WNa3O4F [#62] by r²SCAN → mean Bader charge (Na) 0.90 e, mean Bader charge (W) 2.91 e, mean Bader charge (O) -1.18 e, mean Bader charge (F) -0.89 e
AuKI2Br2 [#14] by r²SCAN+rVV10 → mean Bader charge (K) 0.87 e, mean Bader charge (Au) 0.31 e, mean Bader charge (I) -0.20 e, mean Bader charge (Br) -0.39 e
TaVAl [Imma] by r²SCAN → mean Bader charge (Ta) 0.21 e, mean Bader charge (V) 0.01 e
C12H12N2O4 [#9] by r²SCAN+rVV10 → mean Bader charge (C) 0.42 e, mean Bader charge (H) 0.21 e, mean Bader charge (O) -1.22 e, mean Bader charge (N) -1.33 e